- tetragonal MnF [I4/mmm]: r2SCAN+U density 3.48 g/cm^3, E_compound − E_competing phases 366 meV/atom
- Ba2LuSbO6 [Fm-3m], no spin: r2SCAN density 7.57 g/cm^3, atomization energy per atom 5.75 eV atom⁻¹
- tetragonal NaZn4As3 [P4/mmm]: r2SCAN+rVV10 density 5.19 g/cm^3, atomization energy per atom 2.41 eV atom⁻¹
- MnThI6 [R-3]: r2SCAN+U+rVV10 density 5.46 g/cm^3, E_compound − E_competing phases 62 meV/atom
- orthorhombic MgZrNi [Fmmm]: r2SCAN density 5.42 g/cm^3, E_compound − E_competing phases 133 meV/atom, atomization energy per atom 4.19 eV atom⁻¹, Fermi-level density of states 0.81 per eV per atom
- tetragonal NaAlP2 [I-4m2]: r2SCAN density 2.40 g/cm^3, E_compound − E_competing phases 276 meV/atom, atomization energy per atom 3.21 eV atom⁻¹, Fermi-level density of states 0.12 per eV per atom
- rhombohedral Na4In3I13 [R3m]: PBE density 2.11 g/cm^3, E_compound − E_competing phases 21 meV/atom, atomization energy per atom 2.24 eV atom⁻¹
- hexagonal Mg3Pd [P63/mmc]: PBE density 3.76 g/cm^3, E_compound − E_competing phases 19 meV/atom, atomization energy per atom 2.46 eV atom⁻¹, Fermi-level density of states 0.48 per eV per atom
- Cr2MnP [I-42m]: PBE density 6.96 g/cm^3, E_compound − E_competing phases 42 meV/atom, atomization energy per atom 4.25 eV atom⁻¹, Fermi-level density of states 1.01 per eV per atom
- β-KBiS2: r2SCAN+rVV10 density 4.84 g/cm^3, E_compound − E_competing phases -74 meV/atom, atomization energy per atom 3.36 eV atom⁻¹
- rock-salt HfN: r2SCAN density 13.80 g/cm^3, E_compound − E_competing phases 39 meV/atom, atomization energy per atom 7.45 eV atom⁻¹, Fermi-level density of states 0.30 per eV per atom; vs observed: density = 13.8 g/cm³ (cubic, 298 K), cohesive energy = 7.57 eV per atom (cubic, atomization energy from thermochemical data at 298 K)
- SrNi4Sn2 [I4/mcm]: r2SCAN+rVV10 density 7.94 g/cm^3, E_compound − E_competing phases 19 meV/atom, atomization energy per atom 4.38 eV atom⁻¹, Fermi-level density of states 0.65 per eV per atom